Computed values

Crystal	Case	Functional	Remark	Quadrupole coupling C_Q of ¹⁷O [MHz]	Field-gradient asymmetry η
amorphous InGaZnO4 (cooled at 270 K/ps)	O atom (bonded to 1 In, 1 Ga and 1 Zn; 2.95 Å from the defect) at interstitial H (charge -1; as H on metal; nearest metals In at 1.7 Å, Zn at 3.0 Å, Ga at 3.2 Å, Zn at 3.4 Å and Zn at 3.5 Å)	DFT (r2SCAN)	such values missed their lab check; a learned potential made the glass; usually not the lowest form at this charge	3.41	0.83